With rev-vdW-DF2, we obtain for SiH3Cl adsorbed on Si-terminated ZrSi2(021) (axes c < a < b) a shortest adsorbate-to-substrate Si–Zr bond distance of 3.28 Å, a shortest adsorbate-to-substrate H–Zr bond distance of 2.08 Å, a longest silicon-hydrogen bond length in the adsorbate of 1.53 Å and a Si–Cl bond distance in the adsorbate of 2.09 Å.